{"formula": "Si(100) 2×1 with both atoms of every dimer bearing one F", "case": "etch step F2(g) → F (on a further Ge and a further Si) + F (on a further Si), with the surface's Ge-Si parted (the first reaction of F2 near the Si-Ge back bond of (*Ge)SiF3; once the site has reacted with 2 F2; Ge in place of three of the site's Si neighbours), cell area 1.18 nm²", "xc": "r2SCAN+rVV10", "remark": "the saddle may be that of another motion", "ZPE correction to the activation energy from the adsorbed state [eV]": 0.00, "zero-point contribution to the energy of the transition state above the separated reactants [eV]": 0.02}
{"formula": "alpha-quartz silica", "sg": "P3_221, no. 154", "case": "defect pair of a substitutional P impurity at the Si site and an O vacancy, μ_tot(q = +3) = 0 μB, μ_tot(q = +2) = 1 μB, q = +2 in a metastable atomic configuration", "xc": "HSE06", "remark": "it has rearranged away from the named sites; the pair isn't bound at some charges; an unsure charge correction; the carrier changes its orbital on the way; such barriers missed their lab check, and real ones can be far lower", "Eb,p (classical, CC diagram, q = +2 before capture) [eV]": 0.27, "Marcus barrier height for hole trapping at the defect with charge +2 [eV]": 0.10}
{"formula": "amorphous InGaZnO4", "case": "O vacancy holding one H (charge 0; as H on metal; the missing O was bonded to 2 In and 1 Zn; nearest metals In at 1.9 Å, In at 2.2 Å, Zn at 2.4 Å, Ga at 3.4 Å and Ga at 3.6 Å)", "xc": "r²SCAN", "remark": "not checked against measurements; a learned potential made the glass; it may ionize in a larger cell; this form is never the stable one in HSE06", "standard deviation σ of the entire In, Ga and H hyperfine pattern in ESR [mT]": 538.1, "standard deviation of the full EPR spectrum due to In, Ga and H hyperfine splittings excluding the largest-contributing nucleus [mT]": 137.7, "effective fraction of the ~170-atom cell over which the spin is delocalised (participation ratio)": 0.044}
{"formula": "SiF2 on the (211) surface of iridium", "xc": "detailed balance with unit sticking on r2SCAN+rVV10//rev-vdW-DF2", "remark": "the same calculation in rev-vdW-DF2 missed its lab check on binding energies", "desorption rate constant at 200 °C, log10(k/s⁻¹)": -24.7, "desorption rate constant at 300 °C, log10(k/s⁻¹)": -17.5, "desorption rate constant at 400 °C, log10(k/s⁻¹)": -12.4}
{"formula": "H interstitial in amorphous In-Ga-Zn-O (In:Ga:Zn = 1:3:2)", "case": "charge -1, as a hydroxyl whose O is bonded to Ga at 1.87 Å, with the next O 2.21 Å from H", "xc": "r²SCAN", "remark": "a learned potential made the glass; this method's wavenumbers just missed their lab check", "harmonic O–H stretch wavenumber [cm-1]": 3670, "O–H bond distance [Å]": 0.969, "QTAIM charge of H [e]": 0.58}
{"formula": "half-monolayer (2×1) phase of O in triply coordinated sites on Mo(110)", "case": "Cl atom (in AlCl2; bonded to Al; Cl-Al 2.08 Å) of reacted AlCl3 (split into AlCl2 (on O) and Cl (on Mo)), surface coverage 0.89 nm⁻²", "xc": "PBEsol ΔSCF on r2SCAN+rVV10 geometries", "remark": "its lab check passed, but had no case like this; other products may be lower", "Cl 2p3/2 binding energy (referenced to the Fermi level, calibrated to one measured line) [eV]": 199.16}
{"formula": "bare (-111)-oriented monoclinic HfO2 surface", "case": "one impact of a neutral 5 eV H atom, incident along the normal, aimed at a point 0.1 Å from the highest Hf atom, on a line that passes 1.69 Å from O at the top and 0.10 Å from Hf 0.9 Å below the top, slab at 0 K", "xc": "r2SCAN molecular dynamics", "remark": "not checked against measurements; the error in the total energy is over a tenth of the energy lost; one trajectory, not a mean", "kinetic energy retained by the reflected hydrogen [eV]": 4.79, "final-to-initial energy ratio of scattered H [%]": 95.9}
{"formula": "gas-phase DEA reaction C2F3Br + e⁻ → CF2CBr⁻ + F", "case": "parent molecule: bromotrifluoroethylene", "xc": "r2SCAN-D4//ωB97X-D3(BJ)", "remark": "not checked against measurements", "0 K thermochemical threshold energy [eV]": 2.53}
{"formula": "zirconium silicon telluride", "sg": "P4/nmm, no. 129", "case": "r2SCAN-relaxed structure", "xc": "PBEsol", "remark": "without dispersion, so weakly bound layers or chains may lie too far apart", "Fermi velocity averaged over the Fermi surface [×10⁵ m/s]": 6.58}
{"formula": "the reaction Rh(CH2CHCHCH2)Cp(g) + 1/2 CH3OH(g) → Rh(s) + CH2CHCHCH2(g) + 1/2 HCHO(g) + 5/2 C2H2(g) + 1/2 H2(g)", "xc": "rev-vdW-DF2", "remark": "this method missed its lab check, putting depositions too far uphill", "electronic energy of reaction [eV]": 5.71, "Gibbs free energy of reaction at 200 °C and 1 bar partial pressure of each gas [eV]": 2.94, "Gibbs free energy of reaction at 300 °C and 1 bar partial pressure of each gas [eV]": 2.44, "Gibbs free energy of reaction at 400 °C and 1 bar partial pressure of each gas [eV]": 1.93}
{"formula": "C-precovered Ru(0001) (3.9 C per nm²) with adsorbed RuO2", "case": "A = 1.02 nm²", "xc": "rev-vdW-DF2", "remark": "the search may have missed a lower arrangement of the layer", "total net Bader charge summed over the adsorbate atoms [e]": -0.37, "change in surface work function after adsorption [eV]": 0.30, "maximum harmonic vibrational wavenumber of the adsorbate [cm-1]": 921}
{"formula": "an isolated pair of neutral Cl and Xe atoms", "case": "lowest electronic state found, head-on collision, by centre-of-mass energy", "xc": "scalar-relativistic CCSD(T)", "remark": "not checked against measurements", "r_min(E = 1000 eV) [Å]": 0.595}